Simulation summary

According to r2SCAN, the Mn-Ni-Al compound MnNi2Al4 in R-3m, rhombohedral (remark: doubtful) has a formation energy of -0.53 eV/atom.
According to PBEsol, the cobalt titanium sulfide CoTi2S4 in C2/m, monoclinic has a formation energy of -1.28 eV/atom.
At the PBEsol level, Ru3CoNi4 in P4/mmm shows a formation energy of 0.15 eV/atom.
According to HSE06, the rubidium lithium rhodium fluoride Rb2LiRhF6 in Fm-3m, cubic has a formation energy of -2.59 eV/atom.